Q: What does GFN1-xTB (tight binding) give for In2AlGaN4 (space group P3m1) (+0.8% uniaxial strain along [11-20])?
A: The V/N is 15.0 Å³ per atom.

Q: What does r²SCAN give for LiTi3O4 (space group Cmmm) (at 5 GPa)?
A: The V/N is 8.9 Å³ per atom.

Task: estimate the r²SCAN result for SrGaSnH (space group P3m1) (remark: without LO-TO splitting).
Answer: top zone-centre optical mode 1246 1/cm

Q: What does GGA-PBEsol give for NiAs-type MoN (+1% biaxial strain in the (0001) plane, other dimensions held)?
A: The density of states within about 0.2 eV of the Fermi energy is 0.472 states/eV per atom, the Fermi velocity averaged over the Fermi surface is 6.877 10⁵ m/s, the strain energy is 4.821 meV atom⁻¹ and the average of the two in-plane principal stresses (tension taken as positive) is 7.917 GPa.

Measurements on TiAl (P4/mmm) find a density of 3.8 g/cm³.
Task: estimate the GGA-PBEsol result for TiAl (space group P4/nmm).
Answer: a 2.928 Å, cell length c 7.505 Å, mass density 3.862 g/cc, mean nearest-neighbour distance 2.754 Å, shortest Ti–X distance (X in the first shell) 2.754 Å and longest Ti–neighbour distance in the first coordination sphere 2.928 Å

In the lab, Nb4AlC3 (Ti4AlN3 type, P63/mmc) at ambient pressure shows a band gap of 0 eV (metallic, no gap).
Task: estimate the revTPSS result for Nb4AlC3 (space group P63/mmc) (at 8 GPa).
Answer: calculated band gap 0.00 eV

Q: What does PET-OMat-S (machine-learned potential) give for Al2GaN3 (space group Cm)?
A: The V/N is 11.0 Å³ per atom.

Task: estimate the r²SCAN+rVV10 result for CuHgI4 (space group P-4m2).
Answer: formation energy per atom -0.48 eV atom⁻¹